We ran PBEsol on vacancy-compensated, anion-doped Pca2₁ HfO2 with N on 3.12% of anion sites and 1.56% of O sites empty (monodomain (001) epilayer, biaxial strain ε∥ = -2%, Hf32O61N2 cell, longest lattice axis as 1, direction of P from the fluorite parent as 3) (remark: not checked against measurements) and found that its piezoelectric coefficient e33 is -0.49 C/m², its piezoelectric coefficient e31 is -0.71 C/m², its piezoelectric coefficient e32 is -1.28 C/m², its piezoelectric coefficient e15 is 0.02 C/m² and its piezoelectric coefficient e24 is 0.79 C/m². When heavily mercury-doped GaN (P63mc, 2.78% of the gallium replaced, 1.2×10²¹ dopant atoms/cm³) (periodically doped with neutral impurities, r2SCAN cell parameters from before doping, excluding SOC) is calculated with r²SCAN (remark: not checked against measurements; its carriers are neither clearly free nor bound; the valence band edge is ill-defined), the calculated mean in-gap impurity-band position ⟨EIB⟩ − E_VBM (minority spin) is 0.21 eV, the calculated lowest energy of the in-gap impurity band in the minority-spin channel with respect to the valence band edge is -0.03 eV, the calculated in-gap impurity band (IB) upper edge for minority spin (VBM = 0) is 0.45 eV, the occupation of the minority-spin impurity band in the band gap is 50 %, the weight of the minority-spin in-gap impurity states on the Hg site is 15 % and the degree of localisation of the minority-spin in-gap impurity band on the atoms neighbouring Hg is 42 %. We ran HISS on As substituting for O in wurtzite zinc oxide (P63mc, #186) (net magnetization 2 μB (q = +1), 1 μB (q = 0)) (remark: such values missed their lab check) and found that its spectral width of the emission at T = 0 K (h⁺ capture, initial q = 0) is 0.38 eV. We ran HISS on nitrogen substituting for oxygen near the interface of amorphous Al2O3 on amorphous In3GaZn2O8 (distance to interface 1 = 0.2 Å, in a-Al2O3, Al coordination number 3) (remark: one site in one model; shallow levels aren't counted) and found that its stable charge state at the VBM of amorphous In3GaZn2O8 is 2 e and its stable defect charge for the Fermi level at the bottom of the conduction band of amorphous In3GaZn2O8 is -1 e. We ran r2SCAN-D4/SMD//B3LYP-D4 on the transformation of HBr plus Cd(OH)(SH)(H2O)2 into H2S plus CdBr(OH)(H2O)2 under aqueous conditions (un-ionized molecules at 1 M in pure water, without explicit solvation) (remark: checked against only a few measurements) and found that its free energy of reaction ΔGr (T = 25 °C) is -62.3 kJ/mol. We ran r²SCAN on Co diffusion by exchange with a vacancy in trinickel silicide (Pm-3m, #221) (substituting for Ni, as a complex with a vacant Ni site) (remark: this method missed its lab check; an upper bound) and found that its diffusion activation energy at constant vacancy concentration is 1.13 eV. We ran HSE06 on Ni on B's site in cubic BAs (F-43m) (in its lowest form at each charge) (remark: not checked against measurements) and found that its (0/-) charge transition level above the VBM is 0.59 eV, its d(ET − EV)/dp, 0/-1 level is 3 meV/GPa and its rate of change with pressure of EC − ET for the (0/-1) level is -10 meV/GPa. When the gas-phase dissociative ionization e⁻ + BMe3(NHMe2) → BMe2(NHMe2) + CH3⁺ + 2 e⁻ is calculated with PBE0-D3(BJ)//ωB97X-D3(BJ) (remark: not checked against measurements), the Eth (thermochemical, 0 K) is 13.91 eV.